compound, space group, system, functional, remark, result
TiCu3Te3Se, "R3m, No. 160", "I_Te, 1 out of 12", hybrid DFT (HSE06), -, N(E) within ~0.4 eV of E_F 0.470 states/eV per atom
α-YC2, -, "Ta_Y, 1 out of 8", DFT (LDA), -, N(E) within ~0.4 eV of E_F 0.251 states/eV per atom
A15 Nb3Ge, -, "Ni_Nb, 1 out of 24", hybrid DFT (HSE06), -, N(E) within ~0.4 eV of E_F 0.691 states/eV per atom
MoP2, "Cmc2_1, No. 36", "As_P (5-fold site), 6.25% As doping", DFT (LDA), -, N(E) within ~0.4 eV of E_F 0.188 states/eV per atom
Ag9Cu9Al16In2, "Cm, No. 8", two widely spaced dopants, DFT (r2SCAN), -, N(E) within ~0.4 eV of E_F 0.283 states/eV per atom; pairwise interaction energy ΔE_int (positive = repulsive) -0.146 eV
SrNi12B6, "R-3m, No. 166", "Au_Ni (3-fold site), 8.33% Au doping", optB88-vdW, -, N(E) within ~0.4 eV of E_F 0.483 states/eV per atom
Nb6Ta4MoTi, "Imm2, No. 44", -, DFT (r2SCAN), -, N(E) within ~0.4 eV of E_F 1.262 states/eV per atom; mixing enthalpy with respect to Immm Nb6Mo5Ti and Immm Nb6Ta5Ti -1.771 meV per atom
Mg14CrGa, "P-6m2, No. 187", -, HSE03, -, N(E) within ~0.4 eV of E_F 0.329 states/eV per atom; spin polarization near E_F -6.17 %; maximum site-projected spin moment 4.347 μ_B
FeAl6Ge2, "P31m, No. 157", -, hybrid DFT (HSE06), doubtful, N(E) within ~0.4 eV of E_F 0.209 states/eV per atom
orthorhombic WP2, -, "Sb_W, 1 out of 12", SG4, -, N(E) within ~0.4 eV of E_F 0.251 states/eV per atom
AuCu14Zn, "Amm2, No. 38", -, DFT (PBEsol), -, N(E) within ~0.4 eV of E_F 0.298 states/eV per atom
Ru2O5, "C2/m, No. 12", "neutral V_Ru, 28-site supercell", hybrid DFT (HSE06), -, N(E) within ~0.4 eV of E_F 0.314 states/eV per atom